AsTeCl (F-43m) by r2SCAN+rVV10 → volume per atom 27.9 Å^3/atom
CoNiIr$_3$In$_2$ (P1) by DFT-r2SCAN (remark: the magnetic order is undecided) → largest site-resolved magnetic moment 2.11 μ_B, net magnetization 0.33 T, absolute spin polarisation at the Fermi level 20 %, energetic preference for ferromagnetism over the lowest-lying alternative ordering 0.0 meV per magnetic atom
Cs$_8$Rb$_4$TiPb$_5$Sn$_3$S$_4$ (P1) by r2SCAN+rVV10 → density 4.58 g cm⁻³, crystal binding energy relative to isolated atoms 2.88 eV/atom
corundum-type gallium oxide by DFT-r2SCAN → total magnetic moment per atom 0.00 μ_B/atom
GeTa$_2$Te$_6$ (C2/m) by r2SCAN+rVV10 → total magnetic moment per atom 0.00 μ_B/atom
Fe$_2$PdAg (P4/mmm) by DFT-r2SCAN → density 9.51 g cm⁻³, energy above the lowest-energy combination of other phases 112 meV/atom, crystal binding energy relative to isolated atoms 4.03 eV/atom, density of states at the Fermi level 0.59 per eV per atom
Ag$_2$Ir$_2$O$_5$ (R-3m) by DFT-r2SCAN → ΔE$_f$ -0.43 eV/atom
(KrF2)(ClF5) (P212121) by r2SCAN+rVV10 → ΔE$_f$ -0.52 eV/atom
nickel monophosphide (NiP) (Pbca) by DFT-r2SCAN → incompressibility 163 GPa
BaFe2O4 (Cmc21) by r2SCAN+U → G-modulus 32 GPa, elastic modulus (E) 85 GPa
Li$_2$NiMn$_2$AlO$_8$ (C2/m) by DFT-r2SCAN → volume per atom 9.3 Å^3/atom
Ca$_{12}$La$_3$SmO$_{14}$ (P4mm) by DFT-r2SCAN → density 4.48 g cm⁻³, energy above the lowest-energy combination of other phases 27 meV/atom, density of states at the Fermi level 0.06 per eV per atom